sodium strontium rhodium fluoride (NaSrRhF6) [P312], +2.4% (0001) biaxial strain, out-of-plane dimension fixed by DD-RSH-CAM (remark: doubtful: the step to a band edge, which was taken from another method's bands, may not hold here) → calculated band gap 9.4 eV
Sr-In-Zn compound SrIn6Zn4 [P-6m2] by hybrid DFT (HSE06) → calculated band gap 0.0 eV
C2H6Zn [P21/c] by HSE06+D3(BJ) → calculated band gap 5.5 eV
B7NP6 [I-4m2], +3% (001) biaxial strain, out-of-plane dimension fixed by DFT (r2SCAN) → calculated band gap 0.8 eV
HfNb3Pt8 [Immm] by hybrid DFT (HSE06) → calculated band gap 0.0 eV
KSiO2H [Cmcm] by DSH → calculated band gap 9.6 eV
vanadium ruthenium molybdenum nitride (VRu2MoN4) [P3m1] by DFT (PBEsol) → calculated band gap 0.0 eV
Fe-Co-Pt-Ni compound Fe2Co3PtNi2 [Pmm2] by DFT (PBEsol) → calculated band gap 0.0 eV
AsAl3N3Sb [Cm], on the lattice of InAl3N3Sb by HISS → calculated band gap 0.0 eV
gold silver antimonide (Au4AgSb) [Cmmm] by DFT (PBEsol) → calculated band gap 0.0 eV
cesium lead oxide (Cs2PbO2) [P-1] by hybrid DFT (HSE06) → calculated band gap 2.7 eV
BaIn2B2O7 [Cmcm], cell parameters taken from BaGa2B2O7 by hybrid DFT (HSE06) → calculated band gap 4.7 eV